DFT results

We ran PBEsol on tetragonal SrMg2In2 (No. 139) and found that its density is 4.43 g/cm³ and its states at Fermi level is 0.55 per eV per atom.
When orthorhombic SnO (tin(II) oxide) (No. 64) is calculated with r²SCAN+rVV10, the density is 6.33 g/cm³, the energy above competing phases is 191 meV/atom and the cohesive energy is 4.43 eV/atom. When SnO (P4/nmm) is measured, the cohesive energy is 837.1 kJ/mol (atomisation enthalpy at 298 K). When SnO (tetragonal, P4/nmm) is measured, the density is 6.45 g/cm³ (298 K).
We ran r2SCAN on cubic Pd2HfTl (No. 225) and found that its density is 13.82 g/cm³, its cohesive energy is 4.65 eV/atom and its states at Fermi level is 0.539 per eV per atom.
When ZnV2O6 (R3) is calculated with r2SCAN, the density is 4.49 g/cm³, the energy above competing phases is 94 meV/atom and the cohesive energy is 5.34 eV/atom. In the lab, ZnV2O6 (C2) shows a density of 4.38 g/cm³ (single crystal, X-ray density).
We ran r2SCAN on cubic La3ScO (No. 221) and found that its density is 5.87 g/cm³, its energy above competing phases is 58 meV/atom, its cohesive energy is 4.96 eV/atom and its states at Fermi level is 0.81 per eV per atom.
We ran r2SCAN on rhombohedral ZnZrO3 (zinc zirconate) (No. 161) and found that its density is 5.82 g/cm³, its energy above competing phases is 87 meV/atom and its cohesive energy is 5.95 eV/atom.
When Li3AuSn (R3m) is calculated with r²SCAN+rVV10, the density is 6.85 g/cm³, the cohesive energy is 2.85 eV/atom and the states at Fermi level is 0.232 per eV per atom.
We ran r2SCAN on tetragonal Be4BC (No. 123) and found that its density is 2.23 g/cm³, its energy above competing phases is 91 meV/atom, its cohesive energy is 4.91 eV/atom and its states at Fermi level is 0.14 per eV per atom.
We ran r²SCAN+rVV10 on NbO2(ClO2) (Cc) and found that its density is 3.63 g/cm³, its energy above competing phases is 219 meV/atom and its cohesive energy is 4.79 eV/atom.
When cubic NaSr4B3N6 (No. 229) is calculated with r2SCAN, the density is 3.80 g/cm³, the energy above competing phases is -60 meV/atom and the cohesive energy is 5.22 eV/atom. Experiment gives NaSr4B3N6 (Im-3m) a density of 3.754 g/cm³ (cubic, calculated from X-ray cell).
We ran r2SCAN on Pd2AgH2 (I4/mmm) and found that its density is 10.25 g/cm³, its energy above competing phases is 25 meV/atom and its states at Fermi level is 0.17 per eV per atom.
When trigonal Na2IrC (No. 164) is calculated with r²SCAN+rVV10, the density is 5.72 g/cm³, the cohesive energy is 4.11 eV/atom and the states at Fermi level is 0.379 per eV per atom.
We ran r2SCAN on RbTaO3 (P4mm) and found that its density is 6.44 g/cm³ and its cohesive energy is 6.27 eV/atom.
When perovskite potassium zinc trifluoride (No. 221) is calculated with r²SCAN+rVV10, the density is 4.11 g/cm³, the energy above competing phases is -25 meV/atom and the cohesive energy is 3.93 eV/atom. When KZnF3 (Pm-3m) is measured, the density is 4.024 g/cm³ (cubic perovskite, 295 K, X-ray density).
When tetragonal CsSnIBr2 (No. 127) is calculated with r²SCAN+rVV10, the density is 4.47 g/cm³, the energy above competing phases is 7 meV/atom and the cohesive energy is 2.99 eV/atom.
When tetragonal NaPt2Al (No. 139) is calculated with r2SCAN, the density is 12.22 g/cm³, the cohesive energy is 4.59 eV/atom and the states at Fermi level is 0.196 per eV per atom.